First-principles data

MnSO4 (F-43m) was studied in r2SCAN+U, where its electron density-of-states effective mass equals 0.67 m_0, its N_C (300 K) equals 1.4e+19 per cm³, its splitting between the lowest CB and the next like-spin CB equals 0.67 eV, its effective mass of a hole (m*_h) equals 11 m_0, its hole DOS effective mass equals 17 m_0 and its effective density of states for holes at room temperature equals 1.8e+21 per cm³.
C6H4KN3O3S (P212121) was studied in r2SCAN+rVV10, where its energy separation ΔE to the next valence band equals 0.00 eV.
Within r2SCAN, TaNb2Se4 (C2/m) is found to have a formation energy of -0.89 eV/atom.
Within r2SCAN+rVV10 shifted to the HSE06 gap, triclinic ZnCs2P2Se6 (P-1) is found to have a real part of the refractive index at 589 nm with the electric field 51° off the a axis of 2.32, a refractive index at 589 nm in a direction 30° from the b axis of 2.40 and a refractive index n for 589 nm light polarised at 4° to the c axis of 2.56.
LaCoNiSi2 (I-4m2) was studied in HSE06, where its calculated band-gap energy equals 0.00 eV.
Within r2SCAN, trigonal CaBa3Sb2O9 (P-3m1) is found to have a Pugh's ratio B/G of 1.56, a longitudinal elastic wave velocity (v_l) of 6.09 km/s, a shear wave velocity of 3.58 km/s, an average elastic wave velocity v_m of 3.97 km/s, a T_D of 484 K and a κ_ph,min of 1.2 W m⁻¹ K⁻¹.
Within r2SCAN, tetragonal Bi2Pd7SbAs2 (I4/mmm) is found to have a Drude plasma frequency of 4.53 eV, an rms Fermi velocity ⟨v_F²⟩^(1/2) of 6.00 ×10⁵ m/s, a ρλ of 16.4 ×10⁻¹⁶ Ω m², a lowest plasma frequency ω_p of 1.77 eV, a maximum plasma frequency of 5.41 eV and a ρλ product along the best axis of 11.8 ×10⁻¹⁶ Ω m².
Within r2SCAN+rVV10, monoclinic UH2I2Cl2 (C2/m) is found to have an electron effective mass in a direction tilted 3 degrees from the perpendicular to the ab plane of 7.5 m_0 and a b-axis electron effective mass of 9.1 m_0.